Calculated properties

Q: What does hybrid DFT (HSE06) give for CeO₇RbTa₂ [P4/mmm, no. 123]?
A: The largest magnitude of the magnetisation integrated over one Ce-centred atomic sphere is 0.96 μB.

Task: estimate the r2SCAN+rVV10 shifted to the HSE06 gap result for Br₆ReTl₂ [P1̄, no. 2].
Answer: n (λ = 589 nm, E at 3° to a) 2.37, principal refractive index at 589 nm (axis inclined 59° to c) 2.41 and real part of the refractive index at 589 nm with the electric field 29° off the b axis 2.45

Task: estimate the DFT (r2SCAN) result for HgZnO2 [Pna21].
Answer: energy separation ΔE to the next valence band 0.00 eV

Q: What does r2SCAN+rVV10 give for NaUSn2S6 [R3]?
A: The basal-plane hole effective mass is 2.1 m_e and the effective hole mass along the crystallographic c axis is 1.2 m_e.

Q: What does r2SCAN+rVV10 shifted to the HSE06 gap give for CsP₁₅ [P1̄, no. 2]?
A: The n (λ = 589 nm, E at 50° to a) is 2.79, the principal refractive index at 589 nm (axis inclined 35° to c) is 2.97 and the real part of the refractive index at 589 nm with the electric field 45° off the b axis is 3.39.

Q: What does DFT (r2SCAN) give for Au2ZrAl [Fm-3m]?
A: The elastic constant C11 is 162 GPa, the elastic constant C12 is 145 GPa and the elastic constant C44 is 36.2 GPa.

Task: estimate the r2SCAN+U+rVV10 shifted to the HSE06 gap result for Cl₈FeHg₂K [P1̄, no. 2].
Answer: energy at which direct absorption first reaches 1 per micrometre 2.97 eV, theoretical absorption onset relative to the band gap 0.12 eV, energy at which direct absorption first reaches 10 per micrometre 3.32 eV, coefficient of direct absorption for 589 nm light 0.00 per μm and limiting efficiency of a 0.5-micrometre-thick solar cell based on the direct absorption spectrum 4.9 %

Task: estimate the DFT (r2SCAN) result for NiPtZnZr [F4̄3m, no. 216].
Answer: CIELAB lightness L* 70, CIE 1976 a* coordinate -1, colour coordinate b* -5 and CIE 1976 a,b chroma 5

Task: estimate the DFT (r2SCAN) result for Ca₂Pd₃Si₄Zn [P4̄m2, no. 115].
Answer: volume-normalized absorption cross section of a small nanosphere in water (400–700 nm) 31 μm²/μm³ and volume-normalized absorption cross section of a small nanosphere in water (700–1350 nm) 4.8 μm²/μm³

Q: What does r2SCAN+U give for AsClCo₂O₄ [P2₁/m, no. 11]?
A: The separation of the two highest valence bands in the VBM spin channel is 0.00 eV.

Task: estimate the DFT (r2SCAN) result for Cu₄PdZn₅ [P4/mmm, no. 123].
Answer: rigidity modulus 33.7 GPa, Young's modulus 93.5 GPa, Poisson coefficient 0.39, volumetric mass density 8.95 g cm⁻³, bulk modulus B 139 GPa and A^U 27

Q: What does DFT (r2SCAN) give for Li₄S₈Sc₃U [R3̄m, no. 166]?
A: The mean Li Bader volume is 3.8 Å³, the mean Sc Bader volume is 10.3 Å³, the mean U Bader volume is 19.4 Å³ and the mean S Bader volume is 29.4 Å³.